DFT (PBEsol) run on Ag2GeO2 (space group C2/c), +2% uniaxial strain along [001] finished: hole eff. mass (directional harmonic avg.) = 0.837 m_0, total energy per atom referenced to zero strain = 1.608 meV per atom, tension-positive uniaxial stress = 1.867 GPa